Calculated properties

Task: estimate the PBEsol+D3(BJ) result for Au2 Se3 Si1 [Cmc2$_{1}$, no. 36] (remark: doubtful: it includes the strain energy of another functional's geometry).
Answer: E$_{f}$ -0.01 eV per atom